Simulation summary

At the r2SCAN meta-GGA level, tetragonal SnMoW (I4/mmm) shows an interband ε2 (0.5 eV) of 11, an interband ε2 (0.75 eV) of 8.8, an interband ε2 (1 eV) of 15, an interband ε2 (1.25 eV) of 15, an interband ε2 (1.5 eV) of 27 and an interband ε2 (2 eV) of 36.
According to r2SCAN meta-GGA, Na3IrO4 (Cmmm) has an electrons per atom (filled shells, Ir 5d) of 6.4, a band centre from the valence band top (filled shells, Ir 5d) of -4.00 eV, an electrons per atom (filled shells, O 2p) of 5.0 and a band centre from the valence band top (filled shells, O 2p) of -3.27 eV.
According to r2SCAN meta-GGA, monoclinic Ga$_4$Cu$_2$Ca$_3$ (C2/m) has a states at the Fermi level of 0.42 per eV per atom.
At the r2SCAN meta-GGA level, tetragonal CuTmSb$_2$ (P4/nmm) shows a states at the Fermi level of 0.30 per eV per atom.
According to r2SCAN meta-GGA, cubic Fe$_3$Cr (Pm-3n) has a magnetisation of 1.33 T and a spin polarisation at Fermi level of -32 %.
At the r2SCAN meta-GGA level, KIn(TeO3)2 (Pnma) shows a mean electron effective mass of 2.00 electron masses.
According to r2SCAN meta-GGA, tetragonal Y$_3$PN$_5$ (I4/mcm) has an absorption of a small sphere in water (400 to 700 nm) of 3.8 μm²/μm³ and an absorption of a small sphere in water (700 to 1350 nm) of 19 μm²/μm³.
At the r2SCAN meta-GGA level, rhombohedral EuBa$_2$B$_6$O$_{12}$ (R-3) shows a volume of 13.2 Å³ per atom.